Calculated properties

Sr2Ca2Mg2P2BiSb (Cm)
functional: r2SCAN meta-GGA
electron band mass: 0.34 m₀